DFT results

Calculations on a Ga atom (bonded to 5 O; 3.86 Å from the defect) at an O vacancy (charge 0; the missing O was bonded to 3 Ga; nearest metals Ga at 1.6 Å, Ga at 1.6 Å, Ga at 1.9 Å, Ga at 3.4 Å and Ga at 3.5 Å) in amorphous form of Ga2O3 with LAK on r2SCAN geometries (remark: such values missed their lab check; a learned potential made the glass) yield a nuclear quadrupole coupling constant C_Q of ⁷¹Ga of 25.3 MHz.
Calculations on a Ga atom (bonded to 4 O; to 5 O without the defect; 2.43 Å from the defect) at an O vacancy (charge 0; the missing O was bonded to 1 In, 2 Ga and 1 Zn; nearest metals Ga at 1.5 Å, In at 1.9 Å, Zn at 2.0 Å, Ga at 2.4 Å and In at 3.2 Å) in amorphous In-Ga-Zn oxide (In:Ga:Zn = 2:1:3) with r²SCAN (remark: such values missed their lab check; a learned potential made the glass) yield a nuclear quadrupole coupling constant C_Q of ⁷¹Ga of -25.8 MHz and an asymmetry ηQ of the quadrupole coupling tensor of 0.32.
Calculations on a Ga atom (bonded to 4 O; 2.89 Å from the defect) at an O vacancy holding one H (charge -1; as H on metal; the missing O was bonded to 3 In; nearest metals In at 1.6 Å, In at 2.1 Å, In at 2.2 Å, Ga at 2.9 Å and Ga at 3.5 Å) in a-InGaZnO4 model prepared by cooling at 3 K/ps with LAK on r2SCAN geometries (remark: such values missed their lab check; a learned potential made the glass; metals trap two of the electrons, and in HSE06 such forms are almost never as stable as charge +1) yield a nuclear quadrupole coupling constant C_Q of ⁷¹Ga of 10.0 MHz.
Calculations on a Ga atom (bonded to 5 O; 3.95 Å from the defect) at interstitial H (charge -1; as H on metal; nearest metals In at 1.8 Å, Ga at 2.7 Å, Ga at 2.7 Å, Zn at 2.8 Å and Zn at 2.9 Å) in amorphous oxide with a metal composition of In:Ga:Zn = 1:3:2 with LAK on r2SCAN geometries (remark: such values missed their lab check; a learned potential made the glass; usually not the lowest form at this charge) yield a nuclear quadrupole coupling constant C_Q of ⁷¹Ga of 23.1 MHz.